DFT results

Within HSE06, Na2CaHfTe4 (P2/m) (-1.6% isotropic strain within the (001) plane) is found to have a volume of 30.0 Å³ per atom.

Within PBEsol, gamma′-Pt3Al (under uniaxial strain of -0.75% in the [111] direction) (remark: without LO-TO splitting) is found to have a highest zone-center phonon of 227 cm⁻¹.

TiIr4Al5 (P4/mmm) was studied in LDA, where its density of states within about 0.2 eV of the Fermi level equals 0.294 states/eV per atom.

TaVMn (Imma) was studied in vdW-DF3-opt1, where its volume equals 13.7 Å³ per atom.

TaPd6Zn (P4/mmm) was studied in r2SCAN, where its phonon-limited resistivity at 300 K equals 15.7 μΩ cm.

Na2Al2Po3Te (Fmm2) was studied in vdW-DF-C09 (remark: doubtful), where its hole mass (harmonic mean over directions) equals 0.383 m_e.

Within PET-OMat-S (machine-learned potential), Sc3Zn2Ga (P-3m1) (+0.8% isotropic strain within the (0001) plane) is found to have a volume of 19.1 Å³ per atom.

cubic antiperovskite Ca3GeO (Pm-3m) was studied in RPA@r2SCAN, where its formation energy equals -1.67 eV per atom.

Within r2SCAN, La2AuZnSi2 (P-6m2) is found to have a density of 7.123 g/cm³, a mean distance to the nearest neighbour of 2.739 Å, a lattice constant a of 4.278 Å, a lattice constant c of 8.771 Å and a mean distance from the Au site to its 3 nearest neighbours of 2.470 Å.

TiIrSi (P-62m) was studied in PBEsol, where its density of states within about 0.2 eV of the Fermi level equals 0.676 states/eV per atom.

Within SevenNet-0 (machine-learned potential), CeAg2In (Fm-3m) (remark: without LO-TO splitting) is found to have a highest zone-center phonon of 104 cm⁻¹.

Within GW (G0W0 from HSE06), HgBeZn2S2Se2 (P2) (+4.5% shear, axes [001] and [010]) is found to have a calculated band gap of 2.42 eV.

Within HSE06+D3(BJ), HgSb2S4 (C2/m) is found to have a calculated band gap of 1.65 eV.

BaScAl (P4/nmm) was studied in PBEsol, where its bulk modulus equals 30 GPa.

Within r2SCAN, Pb2TaO4 (I4/mmm) (pressurized to 2 GPa) (remark: without LO-TO splitting) is found to have a highest zone-center phonon of 574 cm⁻¹.

Within PBEsol, Cs2Na2SIBr (I4mm) is found to have a bulk modulus of 11 GPa.

SrNi2Si (Pmmn) was studied in PET-OMat-S (machine-learned potential), where its shear modulus (Hill average) equals 23.15 GPa, its Young's modulus (Hill average) equals 62.24 GPa, its Poisson's ratio (Hill average) equals 0.344, its longitudinal speed of sound in a polycrystal equals 4.326 km/s, its transverse speed of sound in a polycrystal equals 2.108 km/s and its elastic Debye temperature equals 266.2 K.

RbNiAsF6 (P3) (at the lattice parameters of RbNiSbF6) was studied in PBEsol0, where its calculated band gap equals 6.11 eV.

Within HSE12, Mo3In (P4/mmm) is found to have a calculated band gap of 0.00 eV.

In experiments on unstrained MgO (magnesia, Fm-3m), the band gap is 7.8 eV. Within HSE06, MgO (magnesium oxide) (P42/mnm) (under uniaxial strain of -1% in the [110] direction) is found to have a calculated smallest direct gap of 5.046 eV.

Within N12-SX, Y2Pt3RhAl2 (P3m1) is found to have a density of states within about 0.2 eV of the Fermi level of 0.388 states/eV per atom.

Ag2CdGeTe3Se (Cm) was studied in HSE06, where its calculated band gap equals 0.56 eV.

TaGe (I41/amd) was studied in WC, where its density of states within about 0.2 eV of the Fermi level equals 0.795 states/eV per atom and its mean Fermi velocity equals 4.375 10⁵ m/s.

MoSTe (R3m) (-1% isotropic strain within the (0001) plane) was studied in evGW0@r2SCAN, where its calculated smallest direct gap equals 1.976 eV.

CaZr2Pt3 (P4/mmm) was studied in AM05, where its density of states within about 0.2 eV of the Fermi level equals 0.741 states/eV per atom.

CrSn2 (P6222) was studied in SevenNet-l3i5 (machine-learned potential) (remark: not the ground state; without LO-TO splitting), where its highest zone-center phonon equals 157 cm⁻¹.

Within r2SCAN+D3(BJ), Hf2TiS6 (R-3) is found to have a volume of 21.3 Å³ per atom.

Within PBEsol+DMFT, Au3NbSe3Te (R3m) is found to have a largest lasting moment of a d shell in the paramagnet of 0.027 μB and a largest instantaneous moment of a d shell of 1.704 μB.

Within HISS+SOC, Mg4PAsI2 (P2/m) is found to have a hole mass (harmonic mean over directions) of 0.340 m_e.

CsNa2I3 (P-3m1) was studied in HSE06+BSE, where its refractive index at 589 nm with excitons equals 2.034.

Hf2Cu2Si2AsP (P4mm) was studied in PET-OMat-S (machine-learned potential), where its lowest optical phonon at the zone centre (negative if imaginary) equals 79.46 cm⁻¹.

Experimentally, Ti3Pt (A15, Pm-3n) at ambient pressure has a = 5.033 Å. Ti3Pt (Pm-3n) (at 3 GPa) was studied in r2SCAN, where its lattice constant a equals 4.994 Å, its density equals 9.033 g/cm³, its mean distance to the nearest neighbour equals 2.571 Å, its shortest distance from Ti to its first shell of neighbours equals 2.497 Å, its longest distance from Ti to its first shell of neighbours equals 3.058 Å and its change in volume equals -1.695 %.